Calculated properties

Compound, Space group, System, Method, Remark, Result
Mo₅Si₃, I4/mcm, "V(Si) defect, Wyckoff multiplicity 4, site symmetry 422", PBEsol + dilute-defect thermodynamics, the same calculation in r2SCAN missed its lab check on diffusion in compounds, "E_f^eff (300 °C, stoichiometric) 1.68 eV; effective defect formation energy E_f,eff from the local Arrhenius slope of concentration at 300 °C, off-stoichiometric with 0.2 at.% excess Mo 0.85 eV; effective defect formation energy E_f,eff from the local Arrhenius slope of concentration at 300 °C, off-stoichiometric with 0.2 at.% excess Si 2.54 eV"
the gas-phase ion-pair formation e⁻ + ZrHF → ZrF⁺ + H⁻ + e⁻, -, -, ωB97M-V//ωB97X-D3(BJ), not checked against measurements, thermochemical onset at 0 K 8.95 eV
Mn + In system (two neutral atoms in free space), -, lowest-energy spin-unrestricted solution found, scalar-relativistic MP2, "less sure, as one determinant describes the pair poorly; unlike r2SCAN's", net unpaired electron count at an internuclear distance of 1.4 Å 2
polar orthorhombic (Pca21) HfO₂ with La on 6.25% of the cation sites and compensating vacancies on 1.56% of the O sites, -, "biaxially strained (+3%) (001) film, one Hf₃₀La₂O₆₃ special quasi-random supercell, monodomain state, direction 1 the long axis and direction 3 the polar axis, with P measured from fluorite", r2SCAN+rVV10, not checked against measurements, piezoelectric stress coefficient e33 -2.94 C/m²; piezoelectric stress coefficient e31 -5.19 C/m²; piezoelectric stress coefficient e32 -2.75 C/m²; piezoelectric stress coefficient e15 -1.02 C/m²; piezoelectric stress coefficient e24 0.07 C/m²
rearranged bare (010)-oriented beta-Ga₂O₃ surface after adsorbing 14.6 × 10¹⁴ H atoms/cm², -, in-plane supercell area: 1.37 nm2, r2SCAN+rVV10, "a rebuilt layer, which a real surface needn't reach", "Q_Bader (mean, before modification) of surface Ga that ends up bonded to 1 added H 1.93 e; q_Ga from Bader analysis, averaged over surface Ga with 1 bonded added H, after modification 1.70 e; avg. Ga-O back bond length, surface before modification, intact bonds, surface Ga with 1 added H 1.938 angstrom; avg. Ga-O back bond length, modified surface, intact bonds, surface Ga with 1 added H 1.905 angstrom"
AlEt3 adsorbed on bare anatase TiO2(101), -, "not dissociated, surface concentration 0.86E14 cm-2", r2SCAN+rVV10, "at best metastable, as a reacted form is lower in r2SCAN+rVV10", "substrate deformation energy E_def,sub 0.50 eV; adsorbate distortion energy 0.82 eV; interaction energy of adsorbate and substrate frozen in their adsorbed geometries -3.33 eV; non-local van der Waals contribution to the adsorption energy -0.62 eV"
Σ3(445̄)/(2̄2̄7)[11̄0] asymmetric tilt GB in bcc Mo, -, -, LAK + Landauer transport, the same calculation in r2SCAN missed its lab check, Sharvin-corrected specific resistance 0.719 fΩ m²; mean electron reflectance with the (445̄) grain as the incident side 45.2 %; mean electron reflectance with the (2̄2̄7) grain as the incident side 46.2 %; Landauer conductance per unit cross-sectional area 0.6355 ×10¹⁵ S/m²
NiAl(110)/w-AlN(0001)/NiAl(110) heterostructure under short-circuit boundary conditions, -, "8 cation planes thick, CsCl-type NiAl strained to fit the film, abrupt single-domain model, at the interface that the polarization points toward", r2SCAN+rVV10, not checked against measurements; the electrode is strained by up to 6.0%, area-normalised count of contacts from film aluminum to electrode nickel 12.0 per nm²; shortest Al(film)–Ni(electrode) distance 2.45 angstrom; average Al(film)–Ni(electrode) bond length 2.56 angstrom; Al–Al contact density across the film/electrode interface 4.8 per nm²; shortest interatomic distance between aluminum in the film and aluminum in the electrode 2.89 angstrom; mean contact length d_mean between the film's aluminum and the electrode's aluminum 2.90 angstrom